Computed values

[r²SCAN] Mn3Pt4Ga intermetallic in I4/mmm: shear modulus μ = 81 GPa, Young's modulus of elasticity = 211 GPa